{"compound": "4H-SiC", "system": "O–Sc defect pair (Oᵢ–Sc_{Si})", "method": "HSE06", "remark": "another spin is within 0.1 eV", "spin magnetic moment in the +1 charge state [Bohr magnetons]": 2}
{"compound": "HfO2", "space_group": "Pca21", "system": "Sr on Hf's site next to Ta on Hf's site", "method": "HSE06", "remark": "the host may rearrange around Sr_Hf–Ta_Hf(+2)", "spin magnetic moment in the +2 charge state [Bohr magnetons]": 1}
{"compound": "molybdenite (MoS₂)", "space_group": "P6₃/mmc", "system": "Se–Cl defect pair (Se_{S}–Cl_{S})", "method": "HSE06", "spin magnetic moment in the +1 charge state [Bohr magnetons]": 0}
{"compound": "low quartz (SiO₂)", "system": "Mg–Al defect pair (Mg_{Si}–Al_{Si})", "method": "HSE06", "remark": "Al_Si–Mg_Si(-3) may not be converged", "spin magnetic moment in the -3 charge state [Bohr magnetons]": 0}
{"compound": "alpha-Al₂O₃", "space_group": "R3̄c", "system": "Ca–C defect pair (Ca_{Al}–C_{Al})", "method": "HSE06", "spin magnetic moment in the +1 charge state [Bohr magnetons]": 1, "spin magnetic moment in the 0 charge state [Bohr magnetons]": 0, "spin magnetic moment in the -1 charge state [Bohr magnetons]": 1, "spin magnetic moment in the -2 charge state [Bohr magnetons]": 0, "spin magnetic moment in the -3 charge state [Bohr magnetons]": 1}
{"compound": "hexagonal La₂O₃", "space_group": "P3̄m1", "system": "Si–N defect pair (Si_{La}–N_{O})", "method": "HSE06", "spin magnetic moment in the +3 charge state [Bohr magnetons]": 1, "spin magnetic moment in the +2 charge state [Bohr magnetons]": 0, "spin magnetic moment in the 0 charge state [Bohr magnetons]": 0, "spin magnetic moment in the -2 charge state [Bohr magnetons]": 0}
{"compound": "anatase TiO₂", "system": "titanium–oxygen divacancy (V_{Ti}–V_{O})", "method": "HSE06", "remark": "the host may rearrange around v_O–v_Ti(+2); a lower state of v_O–v_Ti(+2) may be missing", "spin magnetic moment in the +2 charge state [Bohr magnetons]": 0}
{"compound": "beta-Ga₂O₃", "system": "S–Cl defect pair (S_{O}–Cl_{O})", "method": "HSE06", "spin magnetic moment in the +3 charge state [Bohr magnetons]": 0, "spin magnetic moment in the +1 charge state [Bohr magnetons]": 0}
{"compound": "beta-Si3N4", "space_group": "P63/m", "system": "P on Si's site next to Si on N's site", "method": "HSE06", "remark": "P_Si–Si_N(-1) can rearrange into a lower defect; P_Si–Si_N can rearrange into a lower defect", "spin magnetic moment in the -1 charge state [Bohr magnetons]": 1}
{"compound": "diamond cubic Si", "system": "O–Zn defect pair (Oᵢ–Zn_{Si})", "method": "HSE06", "spin magnetic moment in the 0 charge state [Bohr magnetons]": 0, "spin magnetic moment in the -1 charge state [Bohr magnetons]": 1, "spin magnetic moment in the -2 charge state [Bohr magnetons]": 0}
{"compound": "monoclinic ZrO₂", "system": "Sc–Mg defect pair (Sc_{Zr}–Mg_{Zr})", "method": "HSE06", "spin magnetic moment in the -1 charge state [Bohr magnetons]": 0, "spin magnetic moment in the -3 charge state [Bohr magnetons]": 0}
{"compound": "hafnium zirconium oxide HfZrO₄", "space_group": "Pc", "system": "Mg–La defect pair (Mg_{Hf}–La_{Zr}), ordered mixed crystal", "method": "HSE06", "remark": "the host may rearrange around La_Zr–Mg_Hf(-1)", "spin magnetic moment in the -1 charge state [Bohr magnetons]": 0}